First-principles data

Formula & System & Functional & Remark & Formation energy of the most favorable site in the +1 charge state [eV] & Formation energy at the most stable site in charge state -1 (hydride only at charge -1) [eV] \\
\hline
hydrogen interstitial (H_i) in a-InGaZnO4 quenched at a rate of 3 K/ps & number of atoms: 168, sample index: 4, Fermi level: CBM, reference: ½H2 & r2SCAN & a learned potential made the glass; not checked against measurements & -1.10 & 1.10 \\